With PBEsol on HSE06 geometries, we obtain for an interstitial hydrogen atom (H_i) in diamond-cubic Ge (Fd-3m) (at the measured lattice, charge 0, spin 1/2, about D3d symmetry, nucleus: Ge with 4 Ge at 2.45 Å, 4.02 Å from the atom with the most spin, mean of 12 alike) (remark: this charge is never the stable one; probably depends on the cell's size; the isotropic part lacks core polarization) an isotropic ⁷³Ge hyperfine coupling a of -8.05 MHz and an axial ⁷³Ge hyperfine coupling b (A∥ = a + 2b) of 0.02 MHz.